Calculated properties

With HSE03, we obtain for HfTi₂GeO₈ (Cmmm) a calculated band gap of 3.2 eV.
Calculations on aluminum gallium telluride (AlGa₃Te₆) (P1) with GW (G₀W₀@HSE06) yield a calculated band gap of 1.2 eV.
Calculations on PdIn (Pm-3m) with LDA yield a calculated band gap of 0.0 eV. Measurements on it find a band gap of 0 eV (B2, a metal, no gap).
Calculations on ScPt₂Ni intermetallic (P4/mmm) with LDA yield a calculated band gap of 0.0 eV.
With PBEsol, we obtain for rubidium silver bromide (RbAgBr₂) (P4/nmm) a calculated band gap of 1.6 eV.
Calculations on VN₂S₆ (R3) (+2.25% equibiaxial strain in (0001), other strain components zero) with rVV10 yield a calculated band gap of 0.0 eV.
With PBEsol, we obtain for LiHfPtTl intermetallic (F-43m) a calculated band gap of 1.0 eV.
Calculations on Cl₃F (Cmc2₁) (external pressure of 6 GPa) with HSE06+D3 yield a calculated band gap of 3.8 eV.
With HSE06, we obtain for Ba₂ZnO₂I₂ (C2/m) a calculated band gap of 4.7 eV.
With HSE12, we obtain for lithium calcium nitride (LiCaN) (Pnma) a calculated band gap of 2.7 eV.
Calculations on TaPd₂ intermetallic (Immm) with HISS yield a calculated band gap of 0.0 eV.
Calculations on CdAs2 (Pna21) with HSE06 yield a calculated band gap of 1.6 eV. Experimentally, CdAs2 (I4122) has a band gap of 1.0 eV (approximate value, crystalline).